harmonic transition-state theory on optB88-vdW//rev-vdW-DF2 gives the reaction Rh(C2H4)2(Cp)* → Rh(C2H4)2* + (Cp)* on Rh(111) precovered with 1.3 (Cp) per nm² (lateral cell area: 1.57 nm²) (remark: the same calculation in rev-vdW-DF2 missed its lab check on clean surfaces' barriers; the path may rise further; any barrier to entering the layer is left out; only an estimate, as no saddle converged; may be too fast, as any rise to the separated fragments isn't counted) a log10 of the reaction probability per collision from the gas (300 °C, if the layer doesn't block it) of 0.0.
harmonic transition-state theory on optB88-vdW//rev-vdW-DF2 predicts that the reaction N2H4* → NH2NH* + H* on Mo(321) precovered with 7.2 Cl per nm² (1.11 nm² cell) (remark: the same calculation in rev-vdW-DF2 missed its lab check on clean surfaces' barriers; any barrier to entering the layer is left out) has a log10 of the reaction probability per collision from the gas (300 °C, if the layer doesn't block it) of 0.0.
harmonic transition-state theory on rev-vdW-DF2 predicts that the reaction CH3CH2OH* → CH2CH2OH* + H* on Ru(0001) precovered with 0.6 cymene per nm² (1.59 nm² cell, cymene: p-cymene) (remark: this method missed its lab check on clean surfaces' barriers; any barrier to entering the layer is left out) has a log10 of the reaction probability per collision from the gas (300 °C, if the layer doesn't block it) of -3.1.
harmonic transition-state theory on rev-vdW-DF2 predicts that CH3OH* dissociation into CH3* and OH* on O-precovered Ir(111) (9.7 O/nm²) (lateral cell area: 1.03 nm²) (remark: this method missed its lab check on clean surfaces' barriers; the barrier may be too high, as the path starts above the reactants' lowest state; the layer rearranges into a higher form than its reference, and a lower one may exist; the search may have missed a lower arrangement of the layer) has a log10 of the reaction probability per collision from the gas (300 °C, if the layer doesn't block it) of -18.0.